First-principles data

Fe6Sc2N (space group P4/mmm, tetragonal) | PBEsol | lattice parameter a 3.945 Å | cell length c 6.736 Å | crystal density 6.953 g/cm³ | mean nearest-neighbor separation 2.190 Å | average distance from Sc to its 12 nearest neighbors 2.661 Å